DFT results

According to r2SCAN molecular dynamics, one impact of a neutral 35 eV Ar atom on amorphous SiO$_2$ grafted with 4.1 Si-CH$_3$ per nm² (impinging along the normal 0.1 Å from the centre of the widest gap in the top atoms, path 1.83 Å from O at depth 1.7 Å and 1.53 Å from O at depth 2.5 Å below the top, 0 K substrate) (remark: not checked against measurements; a longer run might end differently; one trajectory, not a mean; a learned potential made the glass) has a number of slab bonds that remain broken of 0.00.
At the r2SCAN molecular dynamics level, one impact of a neutral 50 eV Ar atom on clean Mo(110) (55° off normal, 0 K slab, initial line of flight 1.26 and 1.00 Å from two outermost-layer Mo atoms) (remark: not checked against measurements; one trajectory, not a mean) shows a number of slab bonds that remain broken of 0.00.